With binary-encounter-Bethe (BEB) theory on Hartree-Fock orbitals with an ωB97M-V threshold, we obtain for gaseous GaHF (name: fluorohydridogallium) (remark: not checked against measurements) a total electron-impact ionization cross section at 70 eV of 4.21 Å², a total electron-impact ionization cross section at 100 eV of 4.29 Å², a total electron-impact ionization cross section at 200 eV of 3.76 Å², a total electron-impact ionization cross section at 500 eV of 2.51 Å² and a total electron-impact ionization cross section at 1000 eV of 1.64 Å².

Calculations on gaseous AlMe2(nPr) (name: dimethyl(propyl)aluminium) with binary-encounter-Bethe (BEB) theory on Hartree-Fock orbitals with an ωB97M-V threshold (remark: not checked against measurements) yield a total electron-impact ionization cross section at 70 eV of 17.4 Å², a total electron-impact ionization cross section at 100 eV of 16.7 Å², a total electron-impact ionization cross section at 200 eV of 13.0 Å², a total electron-impact ionization cross section at 500 eV of 7.46 Å² and a total electron-impact ionization cross section at 1000 eV of 4.49 Å².

Calculations on gaseous GaH3(NHMe2) (name: (dimethylamine)trihydridogallium) with binary-encounter-Bethe (BEB) theory on Hartree-Fock orbitals with an ωB97M-V threshold (remark: not checked against measurements) yield a total electron-impact ionization cross section at 70 eV of 12.1 Å², a total electron-impact ionization cross section at 100 eV of 11.8 Å², a total electron-impact ionization cross section at 200 eV of 9.44 Å², a total electron-impact ionization cross section at 500 eV of 5.71 Å² and a total electron-impact ionization cross section at 1000 eV of 3.54 Å².

With binary-encounter-Bethe (BEB) theory on Hartree-Fock orbitals with an ωB97M-V threshold, we obtain for gaseous Ta(SiMe3)Cl4 (name: tetrachloro(trimethylsilyl)tantalum) (remark: not checked against measurements; Hartree-Fock's electronic state may differ from DFT's) a total electron-impact ionization cross section at 70 eV of 27.4 Å², a total electron-impact ionization cross section at 100 eV of 26.4 Å², a total electron-impact ionization cross section at 200 eV of 20.6 Å², a total electron-impact ionization cross section at 500 eV of 11.9 Å² and a total electron-impact ionization cross section at 1000 eV of 7.17 Å².

With binary-encounter-Bethe (BEB) theory on Hartree-Fock orbitals with an ωB97M-V threshold, we obtain for gaseous FeI2(CO)3 (name: tricarbonyldiiodoiron) (remark: not checked against measurements; Hartree-Fock's electronic state may differ from DFT's; a ground state's spin is unsure) a total electron-impact ionization cross section at 70 eV of 20.1 Å², a total electron-impact ionization cross section at 100 eV of 19.5 Å², a total electron-impact ionization cross section at 200 eV of 15.6 Å², a total electron-impact ionization cross section at 500 eV of 9.39 Å² and a total electron-impact ionization cross section at 1000 eV of 5.78 Å².

With binary-encounter-Bethe (BEB) theory on Hartree-Fock orbitals with an ωB97M-V threshold, we obtain for gaseous Ti(OMe)4 (name: tetramethoxotitanium) (remark: not checked against measurements; Hartree-Fock's electronic state may differ from DFT's) a total electron-impact ionization cross section at 70 eV of 19.9 Å², a total electron-impact ionization cross section at 100 eV of 20.1 Å², a total electron-impact ionization cross section at 200 eV of 16.8 Å², a total electron-impact ionization cross section at 500 eV of 10.3 Å² and a total electron-impact ionization cross section at 1000 eV of 6.34 Å².

With binary-encounter-Bethe (BEB) theory on Hartree-Fock orbitals with an ωB97M-V threshold, we obtain for gaseous RhMe2 (name: dimethylrhodium) (remark: not checked against measurements; Hartree-Fock's electronic state may differ from DFT's) a total electron-impact ionization cross section at 70 eV of 12.2 Å², a total electron-impact ionization cross section at 100 eV of 11.9 Å², a total electron-impact ionization cross section at 200 eV of 9.56 Å², a total electron-impact ionization cross section at 500 eV of 5.69 Å² and a total electron-impact ionization cross section at 1000 eV of 3.47 Å².

Calculations on gaseous AsH2(SMe) (name: (methanethiolato)arsine) with binary-encounter-Bethe (BEB) theory on Hartree-Fock orbitals with an ωB97M-V threshold (remark: not checked against measurements) yield a total electron-impact ionization cross section at 70 eV of 11.4 Å², a total electron-impact ionization cross section at 100 eV of 10.7 Å², a total electron-impact ionization cross section at 200 eV of 7.98 Å², a total electron-impact ionization cross section at 500 eV of 4.47 Å² and a total electron-impact ionization cross section at 1000 eV of 2.66 Å².

With binary-encounter-Bethe (BEB) theory on Hartree-Fock orbitals with an ωB97M-V threshold, we obtain for gaseous InCl2(NH3) (name: amminedichloroindium) (remark: not checked against measurements) a total electron-impact ionization cross section at 70 eV of 13.3 Å², a total electron-impact ionization cross section at 100 eV of 12.9 Å², a total electron-impact ionization cross section at 200 eV of 10.2 Å², a total electron-impact ionization cross section at 500 eV of 6.11 Å² and a total electron-impact ionization cross section at 1000 eV of 3.74 Å².

With binary-encounter-Bethe (BEB) theory on Hartree-Fock orbitals with an ωB97M-V threshold, we obtain for gaseous SiH2(CF3) (name: dihydrido(trifluoromethyl)silicon) (remark: not checked against measurements) a total electron-impact ionization cross section at 70 eV of 7.45 Å², a total electron-impact ionization cross section at 100 eV of 7.67 Å², a total electron-impact ionization cross section at 200 eV of 6.65 Å², a total electron-impact ionization cross section at 500 eV of 4.22 Å² and a total electron-impact ionization cross section at 1000 eV of 2.65 Å².

Calculations on gaseous GeCl3 (name: trichlorogermyl radical) with binary-encounter-Bethe (BEB) theory on Hartree-Fock orbitals with an ωB97M-V threshold (remark: not checked against measurements) yield a total electron-impact ionization cross section at 70 eV of 11.9 Å², a total electron-impact ionization cross section at 100 eV of 11.4 Å², a total electron-impact ionization cross section at 200 eV of 8.74 Å², a total electron-impact ionization cross section at 500 eV of 4.98 Å² and a total electron-impact ionization cross section at 1000 eV of 2.97 Å².

Calculations on gaseous SiBrI3 (name: bromotriiodosilane) with binary-encounter-Bethe (BEB) theory on Hartree-Fock orbitals with an ωB97M-V threshold (remark: not checked against measurements) yield a total electron-impact ionization cross section at 70 eV of 21.1 Å², a total electron-impact ionization cross section at 100 eV of 19.4 Å², a total electron-impact ionization cross section at 200 eV of 14.1 Å², a total electron-impact ionization cross section at 500 eV of 7.74 Å² and a total electron-impact ionization cross section at 1000 eV of 4.56 Å².